Calculated properties

We ran DFT (PBEsol) on a neutral Rb interstitial in Rb3NaRu2O8 (P-3m1) (28-atom cell, from the pure elements) and found that its formation energy is 1.73 eV.

We ran HISS on La3ZnIn2 (P-3m1) and found that its theoretical band gap is 0.00 eV.

When a P dopant on a C site (site 4 of 4) in Ti2TaNbC4 (Pmm2) (site fraction 1/16) is calculated with hybrid DFT (HSE06), the density of states within about 0.4 eV of the Fermi level is 0.236 states/eV per atom.

When neutral S on the Si site in Cs2SiS3 (C2/m) (36-site supercell, all Δμ = 0 relative to the elemental phases) is calculated with rev-vdW-DF2 (remark: doubtful: it includes the strain energy of another functional's geometry), the formation energy is 3.44 eV.